Crystal	Space group	System	Functional	Result
Pb2Ti3O8	C2/m	-	SevenNet-l3i5 (machine-learned potential)	bulk modulus K 78 GPa
InAl2NP2	Imm2	at 4 GPa	DFT-PBEsol	volume 18 Å3/atom
In2Ga2AsP2Sb	P2	-	DFT-r2SCAN	lowest optical phonon frequency at Γ (imaginary shown as negative) 58.04 cm-1
NbPtCu	P-6m2	-	SCAN+rVV10	E_f -0.6 eV atom⁻¹